{"compound": "gaseous CH3C(CH3)NCHCH2", "system": "10 Pa in 100 Pa of N2", "method": "unimolecular rate theory on ωB97M(2)//PBE0-D3(BJ)", "remark": "the same calculation in ωB97M-V missed its lab check on main-group rates; faster routes may be missing", "log10(k_max / s⁻¹) for total one-step unimolecular decomposition at 100 °C, with k_max an upper bound": -32.5, "log10(k_max / s⁻¹) for total one-step unimolecular decomposition at 200 °C, with k_max an upper bound": -21.5, "log10(k_max / s⁻¹) for total one-step unimolecular decomposition at 300 °C, with k_max an upper bound": -14.3, "log10(k_max / s⁻¹) for total one-step unimolecular decomposition at 400 °C, with k_max an upper bound": -9.3, "lower bound on decomposition temperature T_dec, defined by a total one-step unimolecular rate of 0.01 s⁻¹ [°C]": 625}
{"compound": "gaseous RhI3", "system": "10 Pa in N2 carrier gas at 100 Pa", "method": "unimolecular rate theory on CCSD(T)//PBE0-D3(BJ)", "remark": "the same calculation in ωB97M-V missed its lab check on main-group rates; the fastest channel needs a change of spin, so may be far slower; a large T1 diagnostic; the program warned about an electronic state; a ground state's spin is unsure", "log10(k_max / s⁻¹) for total one-step unimolecular decomposition at 100 °C, with k_max an upper bound": -12.8, "log10(k_max / s⁻¹) for total one-step unimolecular decomposition at 200 °C, with k_max an upper bound": -7.7, "log10(k_max / s⁻¹) for total one-step unimolecular decomposition at 300 °C, with k_max an upper bound": -4.5, "log10(k_max / s⁻¹) for total one-step unimolecular decomposition at 400 °C, with k_max an upper bound": -2.3}
{"compound": "gaseous NiCp(NO)", "system": "10 Pa in 100 Pa of N2", "method": "unimolecular rate theory on CCSD(T)//PBE0-D3(BJ)", "remark": "the same calculation in ωB97M-V missed its lab check on main-group rates; the program warned about an electronic state", "log10(k_max / s⁻¹) for total one-step unimolecular decomposition at 100 °C, with k_max an upper bound": -27.3, "log10(k_max / s⁻¹) for total one-step unimolecular decomposition at 200 °C, with k_max an upper bound": -17.3, "log10(k_max / s⁻¹) for total one-step unimolecular decomposition at 300 °C, with k_max an upper bound": -10.8, "log10(k_max / s⁻¹) for total one-step unimolecular decomposition at 400 °C, with k_max an upper bound": -6.3, "lower bound on decomposition temperature T_dec, defined by a total one-step unimolecular rate of 0.01 s⁻¹ [°C]": 535}
{"compound": "gaseous Pt(PF3)4", "system": "10 Pa in 100 Pa of N2", "method": "unimolecular rate theory on ωB97M-V//PBE0-D3(BJ)", "remark": "this method missed its lab check on main-group rates", "log10(k_max / s⁻¹) for total one-step unimolecular decomposition at 100 °C, with k_max an upper bound": 4.4}